{"compound": "NiBi2HfO6", "space_group": "R3, No. 146", "method": "PBE+U", "calculated band gap E_g [eV]": 2.80}